K4GaTaCl12 (R-3m) by GGA-PBEsol -> reciprocal of the direction-averaged inverse hole effective mass 2.118 m_0
marcasite FeS2, +1.6% [001] uniaxial strain by GGA-PBE (remark: doubtful) -> reciprocal of the direction-averaged inverse hole effective mass 1.534 m_0